Nb2CuGe in #123
functional: r2SCAN
crystal density: 8.588 g cm⁻³
average distance from each atom to its closest neighbor: 2.774 Å
lattice parameter a: 3.923 Å
unit-cell parameter c: 4.046 Å
mean Nb-site bond distance (CN = 12): 2.803 Å

V4Mo in #166, at 12 GPa
functional: AM05
volume: 12.8 Å³/atom